formula & space group & method & E$_{g}$^dir − E$_{g}$ (DD-r2SCANH) [eV] \\
\hline
RbNbO$_{3}$ (rubidium niobate) & R3m & DD-r²SCANH with spin-orbit coupling & 0.80 \\
SrCdO2 & R-3m, no. 166 & DD-r²SCANH with spin-orbit coupling & 0.54 \\
Ga2TeSe & R3m & DD-r²SCANH with spin-orbit coupling & 0.00 \\
KTlSe & Pmn2$_{1}$ & DD-r²SCANH with spin-orbit coupling & 0.55 \\
LaGaAs2 & Cmc21 & DD-r²SCANH with spin-orbit coupling & 0.00 \\
CoAlO$_{3}$ & R3c & DD-r²SCANH & 0.00 \\
SnBrF & Pna21 & DD-r²SCANH with spin-orbit coupling & 0.07 \\
CuZn2GaS4 & I-42m & DD-r²SCANH with spin-orbit coupling & 0.00 \\
MgGaF$_{3}$ & R3m & DD-r²SCANH with spin-orbit coupling & 0.27 \\
MgBe3GeN4 & P3m1 & DD-r²SCANH with spin-orbit coupling & 0.00 \\
K4BaU3O12 & Fmm2 & DD-r²SCANH with spin-orbit coupling & 0.17 \\
Cs2GeCl2F2 & Pnma & DD-r²SCANH with spin-orbit coupling & 0.10 \\
chalcopyrite cadmium silicon phosphide & - & DD-r²SCANH with spin-orbit coupling & 0.00 \\
Cu$_{2}$Ga$_{3}$AsSe$_{2}$S$_{2}$ & I$\bar{4}$m2 & DD-r²SCANH with spin-orbit coupling & 0.00 \\
CsLiMg$_{3}$Bi$_{2}$Se & Aem2 & DD-r²SCANH with spin-orbit coupling & 0.00 \\
MoBS$_{3}$ & P$\bar{3}$m1 & DD-r²SCANH with spin-orbit coupling & 0.72 \\
chalcopyrite BeGeAs$_{2}$ & - & DD-r²SCANH with spin-orbit coupling & 0.46 \\
TiO$_{2}$ (titanium dioxide) & Pbcn & DD-r²SCANH & 0.00 \\
Ga$_{4}$Si$_{2}$As$_{2}$TeSe$_{3}$ & P3m1 & DD-r²SCANH with spin-orbit coupling & 0.27 \\
NaLi$_{2}$Al$_{3}$(N$_{3}$)$_{3}$N$_{3}$ & Pmn2$_{1}$ & DD-r²SCANH & 0.23 \\
GaAlF$_{6}$ & R$\bar{3}$ & DD-r²SCANH with spin-orbit coupling & 0.00 \\
Al2SiO5 & Pnnm & DD-r²SCANH & 0.00 \\
GaBF$_{4}$ & I$\bar{4}$2m & DD-r²SCANH with spin-orbit coupling & 0.21 \\
HfGeO$_{4}$ (hafnium germanate) & Cmmm & DD-r²SCANH with spin-orbit coupling & 0.00 \\